First-principles data

Formula; System; Theory; Remark; Et − Ev (+5/+4), a-InGaZnO4 [eV]; Et − Ev (+4/+3), a-InGaZnO4 [eV]
V_O + NH near the interface of a-SiO2 on a-InGaZnO4 (model no. 2); distance from interface 1 into the amorphous InGaZnO4: 2.3 Å; TASK; "one site in one model; a metastable level in HSE06; the glass itself may hold the carrier; the passivant doesn't stay bonded at the defect; the defect moves or rebonds away from this site; includes a wider rearrangement of the stack; an unsure charge correction; the same calculation in HSE06 missed its lab check"; 0.92; 0.24